[r2SCAN] indium zinc oxide (amorphous, 2 In per 1 Zn), O atom (neighbours Zn at 1.94 Å (which has 4 O), Zn at 1.95 Å (4 O), In at 2.01 Å (5 O); 2.44 Å from the defect) at an O vacancy holding two H (charge 0; as two H on metals; the missing O was bonded to 1 In and 2 Zn; nearest metals Zn at 2.0 Å, In at 2.1 Å, Zn at 2.3 Å, In at 3.4 Å and In at 3.4 Å) (remark: not checked against measurements; a learned potential made the glass; with the core hole its sign may differ): O 1s XPS binding energy shift (initial-state approximation) referenced to the mean of all O sites in the defect-free film = -0.34 eV, defect-induced initial-state shift in the O 1s binding energy of the same atom = -0.85 eV
[r2SCAN] amorphous Ga-Zn oxide (Ga:Zn = 1:2), O atom (bonded to 1 Ga and 2 Zn; to 1 Ga and 3 Zn without the defect; 1.57 Å from the defect) at an O vacancy holding two H (charge +2; as one H on metal and a hydroxyl; the missing O was bonded to 2 Ga and 1 Zn; nearest metals Ga at 1.9 Å, Ga at 1.9 Å, Ga at 2.9 Å, Zn at 3.0 Å and Zn at 3.3 Å) (remark: not checked against measurements; a learned potential made the glass; without the cell's charged background, about 0.2 eV higher per unit of positive charge; with the core hole its sign may differ): O 1s XPS binding energy shift (initial-state approximation) referenced to the mean of all O sites in the defect-free film = 0.35 eV, defect-induced initial-state shift in the O 1s binding energy of the same atom = 0.45 eV
[r2SCAN] amorphous In-Ga oxide (In:Ga = 1:2), O atom (bonded to 2 In and 1 Ga; 2.13 Å from the defect) at an O vacancy with one H 4.3 Å away (charge +1; as H on metal; the missing O was bonded to 1 In and 2 Ga; the metals nearest to the vacant site are Ga at 1.9 Å, In at 2.0 Å, Ga at 2.3 Å, In at 2.9 Å and Ga at 3.5 Å) (remark: not checked against measurements; a learned potential made the glass; without the cell's charged background, about 0.2 eV higher per unit of positive charge; with the core hole its sign may differ): O 1s XPS binding energy shift (initial-state approximation) referenced to the mean of all O sites in the defect-free film = 0.42 eV, defect-induced initial-state shift in the O 1s binding energy of the same atom = 0.19 eV
[r2SCAN] amorphous 1:2:1 indium-gallium-zinc oxide, O atom (bonded to 1 In and 2 Ga; 3.89 Å from the defect) at an O vacancy with one H 3.9 Å away (charge -1; as H on metal; the missing O was bonded to 2 Ga and 1 Zn; the metals nearest to the vacant site are Ga at 1.3 Å, Ga at 2.1 Å, In at 2.1 Å, Ga at 3.3 Å and Ga at 3.4 Å) (remark: not checked against measurements; a learned potential made the glass; metals trap two of the electrons, and in HSE06 such forms are almost never as stable as charge +1; without the cell's charged background, about 0.2 eV higher per unit of positive charge; with the core hole its sign may differ): O 1s XPS binding energy shift (initial-state approximation) referenced to the mean of all O sites in the defect-free film = -0.41 eV, defect-induced initial-state shift in the O 1s binding energy of the same atom = 0.04 eV
[r2SCAN] gallium zinc oxide (amorphous, 2 Ga per 1 Zn), O atom (bonded to 2 Ga and 1 Zn; 3.12 Å from the defect) at an O vacancy (charge 0; the missing O was bonded to 2 Ga and 1 Zn; nearest metals Ga at 1.4 Å, Ga at 1.7 Å, Zn at 2.1 Å, Ga at 3.5 Å and Ga at 3.8 Å) (remark: not checked against measurements; a learned potential made the glass; with the core hole its sign may differ): O 1s XPS binding energy shift (initial-state approximation) referenced to the mean of all O sites in the defect-free film = 0.17 eV, defect-induced initial-state shift in the O 1s binding energy of the same atom = -0.11 eV
[r2SCAN] amorphous 3:1:2 indium-gallium-zinc oxide, O atom (bonded to 2 In, 1 Ga and 1 Zn; to 1 In, 2 Ga and 1 Zn without the defect; 1.47 Å from the defect) at an O vacancy (charge +2; the missing O was bonded to 2 In, 1 Ga and 1 Zn; nearest metals In at 1.9 Å, Ga at 2.0 Å, In at 2.6 Å, In at 2.9 Å and Zn at 3.2 Å) (remark: not checked against measurements; a learned potential made the glass; includes a lasting rearrangement of the glass; without the cell's charged background, about 0.2 eV higher per unit of positive charge; with the core hole its sign may differ): O 1s XPS binding energy shift (initial-state approximation) referenced to the mean of all O sites in the defect-free film = 0.76 eV, defect-induced initial-state shift in the O 1s binding energy of the same atom = 0.43 eV
[r2SCAN] amorphous 1:4:1 indium-gallium-zinc oxide, O atom (bonded to 3 Ga; 2.89 Å from the defect) at an O vacancy with one H 2.6 Å away (charge -1; as H on metal; the missing O was bonded to 1 In and 2 Ga; the metals nearest to the vacant site are Ga at 1.4 Å, In at 1.9 Å, Ga at 2.1 Å, Zn at 3.1 Å and Ga at 3.4 Å) (remark: not checked against measurements; a learned potential made the glass; metals trap two of the electrons, and in HSE06 such forms are almost never as stable as charge +1; without the cell's charged background, about 0.2 eV higher per unit of positive charge; with the core hole its sign may differ): O 1s XPS binding energy shift (initial-state approximation) referenced to the mean of all O sites in the defect-free film = 0.14 eV, defect-induced initial-state shift in the O 1s binding energy of the same atom = -0.25 eV
[r2SCAN] amorphous 2:3:1 indium-gallium-zinc oxide, O atom (bonded to 2 Ga and 1 Zn; 3.76 Å from the defect) at an O vacancy holding one H (charge +1; as H on metal; the missing O was bonded to 2 Ga and 1 Zn; nearest metals Ga at 1.7 Å, Zn at 2.2 Å, Ga at 2.2 Å, Zn at 2.8 Å and Ga at 3.2 Å) (remark: not checked against measurements; a learned potential made the glass; includes a lasting rearrangement of the glass; without the cell's charged background, about 0.2 eV higher per unit of positive charge; with the core hole its sign may differ): O 1s XPS binding energy shift (initial-state approximation) referenced to the mean of all O sites in the defect-free film = 0.04 eV, defect-induced initial-state shift in the O 1s binding energy of the same atom = 0.18 eV
[r2SCAN] indium zinc oxide (amorphous, 1 In per 2 Zn), O atom (bonded to 1 In and 3 Zn; 2.91 Å from the defect) at an O vacancy holding one H (charge +1; as H on metal; the missing O was bonded to 4 Zn; nearest metals Zn at 1.8 Å, Zn at 1.8 Å, Zn at 2.0 Å, Zn at 2.4 Å and Zn at 3.1 Å) (remark: not checked against measurements; a learned potential made the glass; without the cell's charged background, about 0.2 eV higher per unit of positive charge; with the core hole its sign may differ): O 1s XPS binding energy shift (initial-state approximation) referenced to the mean of all O sites in the defect-free film = 0.36 eV, defect-induced initial-state shift in the O 1s binding energy of the same atom = 0.08 eV
[r2SCAN] a-InGaZnO4 (low density, 5.53 g/cc), interstitial H (charge +1) (remark: not checked against measurements; a learned potential made the glass; without the cell's charged background, about 0.2 eV higher per unit of positive charge; with the core hole its sign may differ; some sites aren't minima in HSE06; some sites include a lasting rearrangement of the glass): initial-state O 1s BE shift (avg. over non-OH O within 4 Å of the defect vs. same atoms without it, avg. of 37 sites) = 0.10 eV, initial-state O 1s core-electron binding energy shift (ΔCEBE) from the same atoms in the defect-free host, averaged over non-hydroxyl O within 4 Å of the defect, minimum of 37 sites sampled = -0.15 eV, initial-state chemical shift of the O 1s binding energy (average for O up to 4 Å from the defect, OH groups excluded, relative to their own defect-free values, upper end of the range over 37 sites) = 0.35 eV
[r2SCAN] gallium zinc oxide (amorphous, 1 Ga per 1 Zn), O atom (bonded to 2 Ga and 1 Zn; 3.98 Å from the defect) at an O vacancy (charge +2; the missing O was bonded to 1 Ga and 3 Zn; nearest metals Ga at 2.1 Å, Zn at 2.2 Å, Zn at 2.3 Å, Zn at 2.4 Å and Zn at 3.7 Å) (remark: not checked against measurements; a learned potential made the glass; without the cell's charged background, about 0.2 eV higher per unit of positive charge; with the core hole its sign may differ): O 1s XPS binding energy shift (initial-state approximation) referenced to the mean of all O sites in the defect-free film = -0.43 eV, defect-induced initial-state shift in the O 1s binding energy of the same atom = 0.09 eV
[r2SCAN] indium gallium oxide (amorphous, 1 In per 5 Ga), O atom (bonded to 1 In and 2 Ga; 3.94 Å from the defect) at an O vacancy holding one H (charge +1; as H on metal; the missing O was bonded to 1 In and 2 Ga; nearest metals Ga at 1.7 Å, In at 2.1 Å, Ga at 2.3 Å, Ga at 3.2 Å and Ga at 3.4 Å) (remark: not checked against measurements; a learned potential made the glass; without the cell's charged background, about 0.2 eV higher per unit of positive charge; with the core hole its sign may differ): O 1s XPS binding energy shift (initial-state approximation) referenced to the mean of all O sites in the defect-free film = -0.23 eV, defect-induced initial-state shift in the O 1s binding energy of the same atom = 0.04 eV